| Crystal | Case | Method | Remark | Common logarithm of the reaction probability per surface collision from the gas phase at 300 °C, layer blocking not included |
|---|---|---|---|---|
| the reaction SiH3CH3* → CH3* + SiH3* on Si-terminated PtSi(011) (axes b < a < c) precovered with 6.3 Cl per nm² | 1.58 nm² cell | harmonic transition-state theory on optB88-vdW//rev-vdW-DF2 | the same calculation in rev-vdW-DF2 missed its lab check on clean surfaces' barriers; only an estimate, as no saddle converged | -21.5 |
| Co(CO)₃(NO)(ads) → Co(CO)₃(ads) + NO(ads) on the Si-terminated (111) surface of CoSi₂ at a CH₃ precoverage of 5.4 nm⁻² | supercell area of 1.12 nm² | harmonic transition-state theory on optB88-vdW//rev-vdW-DF2 | the same calculation in rev-vdW-DF2 missed its lab check on clean surfaces' barriers; the surface itself rearranges; any barrier to entering the layer is left out; may be too fast, as any rise to the separated fragments isn't counted | -0.2 |